Computed values

| compound | system | theory | remark | result |
|---|---|---|---|---|
| β-gallia | Re(Ga) defect, S = 1/2 center of charge +3 and roughly Cs symmetry, on the Ga site coordinated by 6 O at 2.00 Å on average | PBEsol on HSE06 geometries | - | N↑ − N↓ summed over all Ga atoms 0.06 electrons; N↑ − N↓ summed over all O atoms 0.27 electrons; N↑ − N↓ summed over all Re atoms 0.67 electrons |
| interstitial oxygen near the interface between amorphous ZrO2 and the underlying amorphous SiO2 | depth of 0.6 Å in amorphous ZrO2 from interface 1, 2 O neighbor(s) in charge state +2, 2 Si and 1 Zr neighbor(s) in charge state -2 | HSE06 | one site in one model; a metastable level; includes a wider rearrangement of the stack; the defect moves or rebonds away from this site; not converged with the cell's size; its depth differs with its charge; this method missed its lab check | ε(0/-1) − E_VBM, a-ZrO2 2.30 eV; Ec − E(0/-1), amorphous ZrO2 2.76 eV; ε(0/-1) − E_VBM, a-SiO2 3.06 eV; Ec − E(0/-1), amorphous SiO2 4.41 eV |
| Si3H8 on Ni/Si-terminated NiSi(111) with 1.9 Me-amd nm⁻² preadsorbed | 1.54 nm² cell, Me-amd: N,N'-dimethylacetamidinate | r2SCAN+rVV10//rev-vdW-DF2 | the same calculation in rev-vdW-DF2 missed its lab check on clean surfaces; the layer rearranges into a higher form than its reference, and a lower one may exist; an adsorbed state may be short-lived; it may split as it lands; the search may have missed a lower arrangement of the layer | adsorption energy, with more negative values meaning stronger binding -0.34 eV |
| zinc-blende SiGe | Zn(Si) defect, an ordered alloy, charge -1, spin 1/2, about Cs symmetry, nucleus: Si with 4 Ge at 2.40 Å, 6.02 Å from the atom with the most spin, mean of 2 alike | r2SCAN on HSE06 geometries | probably depends on the cell's size; the isotropic part lacks core polarization | ²⁹Si isotropic hyperfine coupling constant -5.33 MHz; anisotropic ²⁹Si hyperfine constant b (A∥ = a + 2b) -1.73 MHz |